DFT results

InAl2P3 (space group Imm2), (100) surface, 5.9 Å film
functional: DFT-r2SCAN
surface energy: 0.98 J/m2

(11-20) rhombohedral BGaNSb surface (space group R3m), 5.2 Å thick layer
functional: PET-OMat-S (machine-learned potential)
surface energy: 0.45 J/m2